Simulation summary

CuF₆Sr (R3̄m); PBEsol+DMFT; highest long-lived on-site d-electron moment in the paramagnetic (PM) phase 0.859 Bohr magnetons; maximum instantaneous local moment of a d shell 1.343 Bohr magnetons; quasiparticle mass enhancement 1/Z 2.337